Simulation summary

1. bare AlN (10-10) substrate, surface N atom (bonded to 3 Al, and to C of the adsorbate; 0.1 Å above the adsorbate-free surface's top heavy atom) beside intact adsorbed Mo(CO)6, areal coverage of 1.08 per square nanometer: r2SCAN on r2SCAN+rVV10 geometries (remark: a bond of the surface opens) ground-state QTAIM charge of N -1.95 e, atoms-in-molecules (AIM) charge on N with the core vacancy present and its charge counted -1.56 e